Computed values

Crystal & Space group & Functional & Mean linear thermal expansivity at 300 K calculated with a machine-learned force field (MLFF) [×10⁻⁶ K⁻¹] & Average linear CTE (300–1000 K, MLIP) [×10⁻⁶ K⁻¹] & Average Grüneisen parameter at 300 K from a machine-learning potential & Thermal pressure coefficient at 300 K from a machine-learning potential [MPa/K] & Lattice thermal expansion coefficient (1/a)(da/dT) at 300 K with an ML potential [×10⁻⁶ K⁻¹] & Linear thermal expansion coefficient along the b axis at 300 K from a machine-learned potential [×10⁻⁶ K⁻¹] \\
\hline
Ni$_4$BeB$_4$ (nickel beryllium boride) & No. 71 & a learned potential, quasi-harmonic to first order, on a structure that the potential relaxed and DFT didn't & 9.3 & 11.1 & 1.62 & 6.15 & 9.9 & 14.6 \\